Computed values

With DFT (r2SCAN), we obtain for tetragonal TaSiAs(001) surface (#129) (remark: on (001), nearest to As and Ta) an activation barrier E$_a$ for dissociative adsorption of H$_2$(g) calculated with the r2SCAN functional of 1.02 eV, a r²SCAN transition state energy for dissociative chemisorption of H$_2$ of 1.02 eV and a r²SCAN co-adsorption energy of adjacent H$_2$ fragments of 0.30 eV.
Calculations on orthorhombic Ca$_3$Mg$_4$Si$_4$(100) surface (#71) with DFT (r2SCAN) yield an activation barrier E$_a$ for dissociative adsorption of H$_2$(g) calculated with the r2SCAN functional of 0.13 eV, an energy barrier for H$_2$ dissociation from the molecularly adsorbed state (r²SCAN) of 0.23 eV, a r²SCAN transition state energy for dissociative chemisorption of H$_2$ of 0.13 eV and a r²SCAN adsorption energy E$_{ads}$ of molecularly adsorbed H$_2$ of -0.09 eV.